At the rev-vdW-DF2 level, an ordered monolayer of the thiol C11H25NS (R-SH → RS* + H*, R = 11-aminoundecyl, H* on a surface anion) on unpassivated (10-10) face of wurtzite ZnO (3-molecule cell, 4.47 molecules/nm²) (remark: this kind of calculation missed its lab check; such changes were mostly too negative) shows a coating-induced work function change Δφ from the vacuum level shift under flat-band conditions of -1.73 eV.